Simulation summary

Calculations on tetragonal C1 Ge3 (P4̄m2, #115) (+2.4% biaxial strain in the (110) plane) with MACE-MPA-0 (machine-learned potential) yield an energy relative to the unstrained cell of 7.585 meV/atom and a mean in-plane stress, positive in tension of 2.891 GPa.
Calculations on cubic ordered CuI₀.₂₅Cl₀.₇₅ (P4̄3m, #215) (-2% biaxial strain in the (111) plane) with MACE-MPA-0 (machine-learned potential) yield an energy relative to the unstrained cell of 3.313 meV/atom and a mean in-plane stress, positive in tension of -1.190 GPa.
Calculations on 3C-GeC (+2.4% uniaxial strain along [111]) with PET-OMAD-S (machine-learned potential) yield an energy relative to the unstrained cell of 8.354 meV/atom and a uniaxial stress, positive in tension of 9.214 GPa.
Calculations on hexagonal S2 W1 (P6₃/mmc, #194) (+1% biaxial strain in the (0001) plane) with PBE+D3(BJ) yield an energy relative to the unstrained cell of 3.226 meV/atom and a mean in-plane stress, positive in tension of 2.913 GPa.